First-principles data

When free holes in monoclinic BiAlS<sub>3</sub> (P2<sub>1</sub>/c) is calculated with HSE06 + SOC, the thermoelectric power (TEP) at room temperature with doping of 1e+18 per cubic centimetre is 567 μV/K, the thermoelectric power (TEP) at room temperature with doping of 1e+19 per cubic centimetre is 373 μV/K, the thermoelectric power (TEP) at room temperature with doping of 1e+20 per cubic centimetre is 208 μV/K and the thermoelectric power (TEP) at room temperature with doping of 1e+21 per cubic centimetre is 93 μV/K. When cubic MgCr<sub>2</sub>Se<sub>4</sub> (Fd-3m) is calculated with r2SCAN, the theoretical smallest direct band-gap energy E<sub>g</sub>,dir is 1.44 eV. We ran r2SCAN + SOC on n-type carriers in wurtzite-stannite Cu<sub>2</sub>CdSiS<sub>4</sub> and found that its thermoelectric power (TEP) at room temperature with doping of 1e+18 per cubic centimetre is -308 μV/K, its thermoelectric power (TEP) at room temperature with doping of 1e+19 per cubic centimetre is -133 μV/K and its thermoelectric power (TEP) at room temperature with doping of 1e+20 per cubic centimetre is -37 μV/K. When rhombohedral BS (temp. 600 K) is calculated with r2SCAN+rVV10, the lattice thermal conductivity (k<sub>L</sub>) is 66 W m⁻¹ K⁻¹, the isotopically pure lattice thermal conductivity is 69 W m⁻¹ K⁻¹, the lattice thermal conductivity at a grain size of 100 nm is 34 W m⁻¹ K⁻¹, the lattice thermal diffusivity α<sub>L</sub> is 25 mm²/s, the isochoric heat capacity per unit volume is 2.63 MJ/(m³ K) and the anharmonic linewidth/frequency (heat-capacity-weighted, %) is 0.66. When rhombohedral Bi<sub>4</sub>Te<sub>3</sub>Se<sub>3</sub> (R3m) is calculated with r2SCAN+rVV10, the specific isochoric heat capacity c<sub>v</sub> at T = 298 K is 0.168 J/(g K). When tetragonal NdSbTe (P4/nmm) is calculated with r2SCAN+rVV10, the volume is 29.7 Å3/atom. When orthorhombic Bi<sub>2</sub>Al<sub>4</sub>O<sub>9</sub> (Pbam) (temp. 300 K) is calculated with r2SCAN, the phonon frequency below which 50% of the heat is carried is 51 1/cm and the phonon frequency below which 90% of the heat is carried is 267 1/cm. When AuITe2 (Pmma) is calculated with r2SCAN+rVV10, the NN Au–Te separation is 2.70 angstrom and the NN Au–I separation is 3.37 angstrom. When orthorhombic BaEr<sub>2</sub>Se<sub>4</sub> (Pnma) is calculated with r2SCAN+rVV10, the ω<sub>max</sub> is 221 1/cm, the frequency of the highest longitudinal optical (LO) mode at the Γ point is 221 1/cm, the first moment of the normalized phonon density of states is 121 1/cm, the Debye temperature from the first moment of the phonon density of states is 232 K, the maximum phonon gap is 0 1/cm and the zero-point energy is 22.5 meV/atom. When C2H4AgN5O5 (Cc) is calculated with r2SCAN and r2SCAN+rVV10, the largest electro-optic tensor element r<sub>ij</sub> is 5.27 pm/V, the maximum electro-optic figure of merit n³r is 28.5 pm/V and the largest electro-optic n³r normalised to the permittivity along the field is 4.95 pm/V. We ran HSE06 + SOC on n-type carriers in α-SrAl<sub>2</sub>O<sub>4</sub> and found that its thermoelectric power (TEP) at 600 K with doping of 1e+18 per cubic centimetre is -474 μV/K, its thermoelectric power (TEP) at 600 K with doping of 1e+19 per cubic centimetre is -279 μV/K and its thermoelectric power (TEP) at 600 K with doping of 1e+20 per cubic centimetre is -110 μV/K. When MgCdZn2O4 (I-42m) is calculated with r2SCAN, the ε(0) is 8.6. When CuGa3As2Te2 (P-4m2) (at 300 K) is calculated with r2SCAN+rVV10, the size of cubic forces relative to harmonic forces in per cent for classical thermal motion is 18, the percentage of the inverse lifetime of heat-carrying phonons due to four-phonon collisions is 13 and the off-diagonal contribution to lattice thermal conductivity in percent is 0.00. When trigonal GdCrTeO<sub>6</sub> (P-31c) (temp. 300 K) is calculated with r2SCAN+U, the median mean free path of heat-carrying phonons is 39 nm, the median v<sub>g</sub> (heat carriers) is 2.7 km s⁻¹ and the median phonon lifetime (heat-carrying modes) is 14 ps. We ran r2SCAN + SOC on free holes in tetragonal Ba<sub>5</sub>Hf<sub>4</sub>S<sub>13</sub> (I4/mmm) (remark: The undoped crystal's own electrons and holes change the coefficient by 10 μV/K or more up to 10¹⁹ per cm³ at 900 K, and the second set's often at heavier doping and lower temperature too. Those values hang on the gap, and on giving electrons and holes the same relaxation time. r2SCAN usually makes a gap too narrow. HSE06 gives these bands a gap of 1.37 eV) and found that its thermoelectric power (TEP) at 600 K with doping of 1e+18 per cubic centimetre is 723 μV/K, its thermoelectric power (TEP) at 600 K with doping of 1e+19 per cubic centimetre is 528 μV/K, its thermoelectric power (TEP) at 600 K with doping of 1e+20 per cubic centimetre is 330 μV/K and its thermoelectric power (TEP) at 600 K with doping of 1e+21 per cubic centimetre is 130 μV/K. We ran r2SCAN + SOC on free holes in rhombohedral Rb<sub>3</sub>(B<sub>12</sub>H<sub>12</sub>)Br (R-3m) and found that its maximum power factor per unit relaxation time (PF/τ) at room temperature is 9.7 ×10¹⁰ W/(m K² s), its maximum power factor per unit relaxation time (PF/τ) at 600 K is 10 ×10¹⁰ W/(m K² s) and its maximum power factor per unit relaxation time (PF/τ) at 900 K is 9.5 ×10¹⁰ W/(m K² s).